Calculated properties

r²SCAN ΔSCF on HSE06 geometries run on pseudomorphic Al0.5Ga0.5N on GaN(0001), mean line of the regular Al atoms inside the Al0.5Ga0.5N in a stack (remark: one small model of the interface; the alloy is an ordered stand-in) finished: Al 2p XPS binding energy from the valence-band edge of GaN, calibrated with one measured peak = 72.25 eV
PBEsol ΔSCF on r²SCAN geometries run on TiN(001)/a-Al2O3/TiN(001) stack with 5.2 extra O atoms per nm², Al atom (bonded to 3 O at 1.72 to 1.77 Å and 1 N at 1.88 Å; bonded to the added N; 2.6 Å into the amorphous Al2O3 from the electrode's outer plane) at interstitial N (1.0 Å outside the electrode's outer plane) in a stack (remark: atoms' shifts narrowly missed their lab check; one small model of the interface; the stack has a lower, rebuilt form; includes a wider rearrangement of the stack; atoms move off their sites; the oxide's binding energies are probably too high) finished: Al 2p core-electron binding energy (CEBE) from the Fermi level, with one-line calibration to experiment = 73.65 eV
LAK ΔSCF on r²SCAN geometries run on amorphous Al2O3 MIM capacitor with Pt(111) electrodes, Al atom (bonded to 3 O at 1.75 to 1.80 Å and 2 Pt at 2.55 to 2.73 Å; 2.2 Å into the amorphous Al2O3 from the electrode's outer plane) in a stack (remark: atoms' shifts narrowly missed their lab check; one small model of the interface; the oxide's binding energies are probably too high) finished: Al 2p core-electron binding energy (CEBE) from the Fermi level, with one-line calibration to experiment = 73.28 eV
r²SCAN ΔSCF on HSE06 geometries run on pseudomorphic Al0.25Ga0.75As on GaAs(001), mean line of the regular Al atoms inside the Al0.25Ga0.75As in a stack (remark: one small model of the interface; the alloy is an ordered stand-in) finished: Al 2p XPS binding energy from the valence-band edge of GaAs, calibrated with one measured peak = 73.29 eV
LAK ΔSCF on r²SCAN geometries run on m-phase HfO2(001) contacted on both sides by Ti3AlC(001), Al atom (bonded to 7 Ti at 2.80 to 3.05 Å and 1 Hf at 3.36 Å; in the electrode's outer plane) in a stack (remark: atoms' shifts narrowly missed their lab check; one small model of the interface; the stack's own moments are left out) finished: Al 2p core-electron binding energy (CEBE) from the Fermi level, with one-line calibration to experiment = 72.24 eV
PBEsol ΔSCF on HSE06 geometries run on pseudomorphic In0.5Al0.5As on In0.5Ga0.5As(001), mean line of the regular Al atoms inside the In0.5Al0.5As in a stack (remark: one small model of the interface; the alloy is an ordered stand-in) finished: Al 2p XPS binding energy from the valence-band edge of In0.5Ga0.5As, calibrated with one measured peak = 73.86 eV
r²SCAN ΔSCF run on amorphous Al2O3 layer between (110)-oriented molybdenum electrodes with an additional 6.2 oxygen atoms per square nanometre, Al atom (bonded to 6 O at 1.87 to 2.09 Å; bonded to the added O; 3.3 Å into the amorphous Al2O3 from the electrode's outer plane) at interstitial O (3.5 Å into the amorphous Al2O3 from the electrode's outer plane) in a stack (remark: atoms' shifts narrowly missed their lab check; one small model of the interface; the stack has a lower, rebuilt form; includes a wider rearrangement of the stack; the oxide's binding energies are probably too high) finished: Al 2p core-electron binding energy (CEBE) from the Fermi level, with one-line calibration to experiment = 75.20 eV
LAK ΔSCF on r²SCAN geometries run on amorphous Al2O3 MIM capacitor with W(110) electrodes, Al atom (bonded to 5 O at 1.79 to 2.05 Å; 5.5 Å into the amorphous Al2O3 from the electrode's outer plane) in a stack (remark: atoms' shifts narrowly missed their lab check; one small model of the interface; the stack has a lower, rebuilt form; the oxide's binding energies are probably too high) finished: Al 2p core-electron binding energy (CEBE) from the Fermi level, with one-line calibration to experiment = 76.10 eV
r²SCAN ΔSCF on HSE06 geometries run on Si(001) channel with Al-doped HfO2/SiO2 as gate dielectric, Al atom (bonded to 4 O at 1.70 to 1.85 Å; 0.6 Å into the amorphous HfO2 from the SiO2/HfO2 interface nearest the channel's upper face) in a stack (remark: atoms' shifts narrowly missed their lab check; one small model of the interface) finished: XPS binding energy of Al 2p from the silicon valence-band edge, calibrated to a single measured peak = 75.50 eV
HSE06 ΔSCF run on Al2O3-on-SiO2 dielectric stack on the (001) surface of silicon, mean line of the regular Al atoms inside the amorphous Al2O3 in a stack (remark: one small model of the interface) finished: XPS binding energy of Al 2p from the silicon valence-band edge, calibrated to a single measured peak = 75.28 eV
r²SCAN ΔSCF run on sandwich of m-phase HfO2(010) between tungsten (110) slabs (oxygen content raised by 5.6 atoms per nm²), added Al atom (bonded to 6 O at 1.89 to 2.00 Å; 3.0 Å into the monoclinic HfO2(010) from the electrode's outer plane) at Al on Hf's site (3.0 Å into the monoclinic HfO2(010) from the electrode's outer plane) in a stack (remark: atoms' shifts narrowly missed their lab check; one small model of the interface; the oxide's binding energies are probably too high) finished: Al 2p core-electron binding energy (CEBE) from the Fermi level, with one-line calibration to experiment = 75.20 eV
PBEsol ΔSCF on HSE06 geometries run on (100)-oriented orthorhombic HfO2 on amorphous Al2O3, mean line of the regular Al atoms inside the amorphous Al2O3 in a stack (remark: one small model of the interface) finished: core-level Al 2p binding energy (from the valence band maximum of orthorhombic HfO2, calibrated to one measured line) = 72.56 eV
LAK ΔSCF on r²SCAN geometries run on orthorhombic Hf0.5Zr0.5O2 between W(001) electrodes with 6.0 more O per nm², added Al atom (bonded to 4 O at 1.80 to 1.85 Å; 3.1 Å into the orthorhombic Hf0.5Zr0.5O2 from the electrode's outer plane that the polarization points towards) at Al on Zr's site (3.1 Å into the orthorhombic Hf0.5Zr0.5O2 from the electrode's outer plane that the polarization points towards) in a stack (remark: atoms' shifts narrowly missed their lab check; one small model of the interface; the stack has a lower, rebuilt form; the oxide's binding energies are probably too high) finished: Al 2p core-electron binding energy (CEBE) from the Fermi level, with one-line calibration to experiment = 74.74 eV
HSE06 ΔSCF run on Al2O3/GaN(0001) interface, mean line of the regular Al atoms inside the amorphous Al2O3 in a stack (remark: one small model of the interface; the glass has partly ordered) finished: Al 2p XPS binding energy from the valence-band edge of GaN, calibrated with one measured peak = 72.97 eV
r²SCAN ΔSCF on HSE06 geometries run on Al2O3 on gallium-terminated (001) GaSb, mean line of the regular Al atoms inside the amorphous Al2O3 in a stack (remark: one small model of the interface) finished: Al 2p XPS binding energy from the valence-band edge of GaSb, calibrated with one measured peak = 75.49 eV
PBEsol ΔSCF on r²SCAN geometries run on amorphous HfO2 film with TiN(001) top and bottom electrodes, added Al atom (bonded to 5 O at 1.84 to 1.92 Å; 2.6 Å into the amorphous HfO2 from the electrode's outer plane) at Al on N's site (2.6 Å into the amorphous HfO2 from the electrode's outer plane) in a stack (remark: atoms' shifts narrowly missed their lab check; one small model of the interface; the stack has a lower, rebuilt form; includes a wider rearrangement of the stack; atoms move off their sites; the oxide's binding energies are probably too high) finished: Al 2p core-electron binding energy (CEBE) from the Fermi level, with one-line calibration to experiment = 75.34 eV